DFT results

Compound	Symmetry	Functional	Lowest q = 0 optical phonon frequency ν_opt (minus sign if imaginary) [cm-1]
RuAsSe	P21	PET-OMat-S (machine-learned potential)	107.2
VRh2	Pnma	PET-OMat-S (machine-learned potential)	79.75
Ni2AgAl3	P3m1	PBEsol	57.22
Cu2In2Sb	C2/m	PBEsol	56.98
SrPtZn	P4/nmm	PBEsol	65.76
YGeS	I4/mmm	PET-OMat-S (machine-learned potential)	38.69
RbK3Na2As2	P3m1	PBEsol	49.62
Ti4CuAl3	R3m	PBEsol	48.43
La3ZnAl3Si2	P-62m	SevenNet-l3i5 (machine-learned potential)	36.41
In3GaNAs3	Cm	PBEsol	37.50
Sc2Ti2Sn2N	I4/mmm	MACE-MPA-0 (machine-learned potential)	81.82
BaSI	C2/m	PBEsol	46.23
MnIr3Al2	P-3m1	MACE-MPA-0 (machine-learned potential)	116.4
SrIrSi	P4/nmm	PBEsol	102.7
Hf2NiSi2	C2/m	SevenNet-0 (machine-learned potential)	66.94
La2Cr2CSi2	I4/mmm	PBEsol	99.90